DFT results

compound & system & theory & remark & passivation reaction energy (negative if exothermic) exchanging atoms with orthorhombic S8 and H2 molecules (Fermi level at mid-gap of Si) [eV] & defect passivation energy with H2S as the reactant and 1/2 H2 as the byproduct (Fermi energy at the center of the silicon bandgap, negative if exothermic) [eV] \\
\hline
a Si dangling bond (backed by three O) with added SH near the interface of nitrided SiO2 on Si(001) & 5.9 Å into the amorphous SiO2 from interface 1 & HSE06 & one site in one model; the site was built around H, so may be tight; a lower structure may be missing; not checked against measurements & -0.96 & -0.53 \\